When CaRuSb2Te6 [Pmn21] is calculated with r2SCAN, the density is 6.13 g/cm³, the energy above competing phases is 79 meV/atom, the cohesive energy is 3.20 eV/atom and the states at Fermi level is 0.12 per eV per atom. We ran r2SCAN+U+rVV10 on BiCuNi2O6 [P1, no. 1] and found that its density is 7.71 g/cm³, its energy above competing phases is 81 meV/atom and its states at Fermi level is 0.03 per eV per atom.